Computed values

SiC (space group #216) (relaxed [100] tensile loading at a fixed hydrostatic pressure of 8 GPa, with the pressurized crystal as the stress and strain reference) was studied in r²SCAN, where its volume change (at 1% tensile strain) equals 0.5 %, its volume change (at 2.5% tensile strain) equals 1.2 %, its volume change (at 5% tensile strain) equals 2.5 %, its volume change (at 7.5% tensile strain) equals 4.0 %, its volume change (at 10% tensile strain) equals 5.6 % and its volume change (at 12.5% tensile strain) equals 7.3 %.
Ga2O3 (space group #167) (corundum lattice, stretched along [2-1-10] with full lateral and shear relaxation) was studied in r²SCAN, where its volume change (at 1% tensile strain) equals 0.4 %, its volume change (at 2.5% tensile strain) equals 1.0 %, its volume change (at 5% tensile strain) equals 2.2 %, its volume change (at 7.5% tensile strain) equals 3.5 % and its volume change (at 10% tensile strain) equals 4.9 %.
Within r²SCAN, Al3Sc (space group #221) (L1_2, 4 GPa constant pressure, shear in the [11-2] direction on the (111) plane, other stress components relaxed, stress and strain referenced to the state under pressure) is found to have a volume change (at 1.4% shear strain) of 0.0 %, a volume change (at 3.5% shear strain) of 0.1 %, a volume change (at 7% shear strain) of 0.3 %, a volume change (at 10.5% shear strain) of 0.6 %, a volume change (at 14% shear strain) of 1.1 % and a volume change (at 17.5% shear strain) of 1.7 %.
Ru (space group #225) (under (111)[11-2] shear, all other stress components relaxed) was studied in r²SCAN, where its volume change (at 1.4% shear strain) equals 0.0 %, its volume change (at 3.5% shear strain) equals 0.0 % and its volume change (at 7% shear strain) equals 0.2 %.
An ordered alloy with tantalum at a site fraction x = 1/8 on the titanium sublattice of TiN (space group #225) (neutral Ti7TaN8 cell of symmetry Fm-3m, in tension along [100], other stresses relaxed) was studied in r²SCAN, where its volume change (at 1% tensile strain) equals 0.6 %, its volume change (at 2.5% tensile strain) equals 1.6 %, its volume change (at 5% tensile strain) equals 3.3 %, its volume change (at 7.5% tensile strain) equals 5.1 %, its volume change (at 10% tensile strain) equals 6.8 % and its volume change (at 12.5% tensile strain) equals 8.5 %.
BAs (space group F-43m) (in shear on (001) along [100], other stresses relaxed) was studied in r²SCAN, where its volume change (at 38.5% shear strain) equals 3.6 %, its volume change (at 40.2% shear strain) equals 3.4 % and its volume change (at 42% shear strain) equals 2.3 %.